Simulation summary

1. bare (0001)-oriented ruthenium surface, C atom (bonded to 2 H, N and C; C-N 1.47 Å, C-C 1.52 Å; one of 3 alike) of intact adsorbed Hf(NEtMe)4, coverage = 0.63/nm2: r2SCAN ΔSCF on r2SCAN+rVV10 geometries (remark: its lab check passed, but had no case like this) C 1s XPS peak position on a Fermi-referenced binding-energy scale calibrated with one measured line 285.41 eV
2. unpassivated silicon (100) in the p(2×2) tilted-dimer structure, C atom (bonded to O and W; C-O 1.14 Å, C-W 2.06 Å; one of 3 alike) of intact adsorbed W(CO)6, coverage = 0.85/nm2: PBEsol ΔSCF on r2SCAN+rVV10 geometries (remark: its lab check passed, but had no case like this; at best metastable, as a reacted form is lower; less sure, as electrons probably drifted into a level that the hole pulls down) E$_{B}$(C 1s) (adsorbate-free surface E$_{vac}$ = 0, calibrated to one experimental line) 292.03 eV
3. amorphous SiO$_{2}$ with 4.1 OH groups/nm², C atom (in CH2O; bonded to 2 H and O, and to O of the surface) of reacted HCHO (inserted into a surface Si-O bond), coverage = 0.69/nm2: HSE06 ΔSCF on r2SCAN+rVV10 geometries (remark: its lab check passed, but had no case like this; one small patch, and a learned potential made the glass; the surface is metastable, as it has a lower form; other products may be lower) E$_{B}$(C 1s) (adsorbate-free surface E$_{vac}$ = 0, calibrated to one experimental line) 294.47 eV
4. bare NiAl(110), C atom (bonded to 2 H, C and S) of intact adsorbed EtSH, coverage 1.08 per nm²: RPBE ΔSCF on r2SCAN+rVV10 geometries (remark: its lab check passed, but had no case like this) C 1s XPS peak position on a Fermi-referenced binding-energy scale calibrated with one measured line 285.32 eV
5. bare alpha-Al$_{2}$O$_{3}$ (0001), C atom (bonded to N and 2 C; C-N 1.36 Å, C-C 1.40 to 1.41 Å) of intact adsorbed benzotriazole, coverage = 0.73/nm2: PBEsol ΔSCF on r2SCAN+rVV10 geometries (remark: its lab check passed, but had no case like this) E$_{B}$(C 1s) (adsorbate-free surface E$_{vac}$ = 0, calibrated to one experimental line) 290.99 eV
6. β-Si$_{3}$N$_{4}$(0001) (6.0 NH$_{2}$/nm², 6.0 NH/nm²), C atom (in C5H13O2Si; bonded to 3 H and O; 3.2 Å above the adsorbate-free surface's top heavy atom) of the adsorbed product of the step N-H* + Si(nPr)(OMe)3 → N-Si(nPr)(OMe)2* + MeOH, coverage = 0.67/nm2: HSE06 ΔSCF on r2SCAN+rVV10 geometries (remark: its lab check passed, but had no case like this; the product may have lower forms) E$_{B}$(C 1s) (adsorbate-free surface E$_{vac}$ = 0, calibrated to one experimental line) 291.20 eV
7. gaseous tetraethoxysilane (Si(OEt)4), C atom (bonded to 3 H and C; one of 4 alike), isolated gas-phase molecule: r2SCAN ΔSCF on r2SCAN+rVV10 geometries C 1s core-electron binding energy (CEBE) relative to vacuum after calibration to a single measured line 290.43 eV, C 1s CLS relative to C coordinated to 4 H in an isolated CH$_{4}$ molecule -0.41 eV, initial-state component of the C 1s binding energy shift with respect to C coordinated by 4 H atoms in gaseous CH$_{4}$ 0.22 eV, final-state relaxation contribution to the C 1s chemical shift from carbon bonded to 4 hydrogen atoms in the free CH$_{4}$ molecule -0.63 eV
8. bare monoclinic-phase HfO$_{2}$ ($\bar{1}$11) substrate, C atom (in C4H12NSi; bonded to N and 3 C) of reacted SiH2(NHtBu)2 (split into C4H12NSi (on Hf and O) and C4H10N (on Hf)), coverage = 0.76/nm2: PBEsol ΔSCF on r2SCAN+rVV10 geometries (remark: its lab check passed, but had no case like this; other products may be lower) E$_{B}$(C 1s) (adsorbate-free surface E$_{vac}$ = 0, calibrated to one experimental line) 292.02 eV